DFT results

Within r²SCAN+U, Fe₃Li₄O₁₆P₄Sb (space group #1) is found to have a mean net atomic charge of Li from Bader analysis of 0.91 e, a mean net atomic charge of Fe from Bader analysis of 1.49 e, a mean net atomic charge of Sb from Bader analysis of 1.50 e, a mean net atomic charge of P from Bader analysis of 3.86 e and a mean net atomic charge of O from Bader analysis of -1.56 e.

HgC₄N₂H₄Cl₂ (space group #12) was studied in r²SCAN+rVV10, where its bulk modulus B_0 equals 21 GPa.

Within r²SCAN+U, HoMnO3 (space group P63cm) is found to have a formation energy from the elements of -3.09 eV atom⁻¹.

Within r2SCAN, Au6ZnIn (space group P4/mmm) is found to have a NN Au–Au separation of 2.86 angstrom, a shortest Au–Zn distance of 2.86 angstrom and a shortest Au–In distance of 2.91 angstrom.

Mg6PdBi2 (space group P-62m) was studied in r2SCAN, where its small-sphere absorption in water over the 400–700 nm range equals 15 μm²/μm³ and its small-sphere absorption in water over the 700–1350 nm range equals 4.7 μm²/μm³.

Within r2SCAN, Na2LiAlP2 (space group Cmce) is found to have a m_e*[100] of 0.54 m_e, an electron effective mass along the c axis of 0.57 m_e and an electron effective mass along [010] of 0.88 m_e.

Within r2SCAN, HfSi₂Ti (space group #31) is found to have a G of 104 GPa, an E of 256 GPa, a Poisson's ratio of 0.23, a crystal density of 7.40 g/cm³, a K of 156 GPa and an elastic anisotropy index Aᵁ of 0.34.

Al₄IrNi₂Pd (space group #166) was studied in r2SCAN, where its principal EFG component V_zz at the Ni site equals -0.02 ×10²¹ V/m², its principal EFG component V_zz at the Pd site equals 1.02 ×10²¹ V/m², its quadrupole asymmetry parameter for palladium equals 0.00, its magnitude of the Pd quadrupole coupling constant equals 16.3 MHz and its highest ν_NQR(Pd) equals 4.88 MHz.